Computed values

Ba2O (space group P4/nmm)
functional: r²SCAN
bulk modulus B: 19 GPa

MgCuIn₂ (space group Cmcm, #63)
functional: r2SCAN+rVV10
bulk modulus B: 70 GPa

SmPtSn (space group P-62m)
functional: r²SCAN
bulk modulus B: 114 GPa

CdAl₄Sb₄S (space group R3m, #160)
functional: r²SCAN
bulk modulus B: 55 GPa

Ac₂ZnO₂ (space group I4/mmm, #139)
functional: r²SCAN
bulk modulus B: 49 GPa

Sc₃Ir₂ (space group P3̄m1, #164)
functional: r²SCAN
bulk modulus B: 127 GPa

SrAg2SnS4 (space group I222)
functional: r²SCAN
bulk modulus B: 42 GPa

Hf₂ZrSb (space group P4₂/mmc, #131)
functional: r²SCAN
bulk modulus B: 116 GPa

SnVO₄ (space group I4₁md, #109)
functional: r2SCAN+U
bulk modulus B: 218 GPa

RhPSe (space group P2₁3, #198)
functional: r2SCAN+rVV10
bulk modulus B: 165 GPa

lithiotantite (LiTa₃O₈)
functional: r²SCAN
bulk modulus B: 120 GPa

Sr₂Hf₇O₁₆ (space group R3̄, #148)
functional: r2SCAN+rVV10
bulk modulus B: 202 GPa

Ta₂C (space group Pbcn, #60)
functional: r²SCAN
bulk modulus B: 282 GPa

In₂Te₃ (space group Cc, #9)
functional: r2SCAN+rVV10
bulk modulus B: 25 GPa

Bi₂Cu₅B₄O₁₄ (space group P1̄, #2)
functional: r2SCAN+U
bulk modulus B: 67 GPa

Sr₄CaGe₃ (space group I4/mcm, #140)
functional: r²SCAN
bulk modulus B: 35 GPa